Calculated properties

formula, symmetry, system, functional, remark, result
rock-salt niobium monocarbide, Fm-3m, -, PBEsol+DMFT, -, max. long-lived d moment (PM state) 0.054 μ_B; highest instantaneous on-site magnetic moment of the d electrons 1.654 μ_B
Ni6PtMn2, C2/m, -, PBEsol, -, ΔH_f -0.1 eV per atom
(010)-oriented ordered In0.6Ga0.4As0.8Sb0.2 surface, Cm, 4.2 Å film, r2SCAN, -, CBM depth below vacuum 3.5 eV
Zr3B4, Immm, -, r²SCAN+rVV10, -, volume per atom 12 Å^3/atom
TiRuP, P-62m, "(10-10) surface, 21.5 Å film", PBEsol, -, electron work function 3.9 eV
(010)-oriented σ-nickel(II) pyrophosphate surface, -, 9.8 Å film, BEEF-vdW, not the ground state, CBM depth below vacuum 6.2 eV
(100)-oriented SnPd8As2 surface, P-1, 13.4 Å film, BEEF-vdW, -, electron work function 5.0 eV
Ni6LaSi4, P-6m2, "neutral V_{Ni} defect (12-fold site), 33-atom cell", HSE06, -, DOS within ~0.4 eV of E_F 0.430 states/eV per atom
MgHfIr2, P4/mmm, "(110) surface, 9.1 Å film", PBEsol, -, electron work function 4.5 eV
SrBiVO5, P-1, "F substituting for O (site 3 of 5), 1 in 20", r2SCAN, -, cell spin magnetic moment 1 μ_B; maximum spin magnetic moment on a single atom 0.710 μ_B
tetragonal bismuth chloride oxide, P4/nmm, "atomically thin sheet, 1 layer", rSCAN, doubtful: it includes the strain energy of another functional's geometry, ΔH_f -1.4 eV per atom
ordered Ba0.5Sr1.5HfSe4, Pm, -, HSE06, -, average bond length from Ba to its 6 closest atoms 3.300 Å; average bond length from Sr to its 6 closest atoms 3.232 Å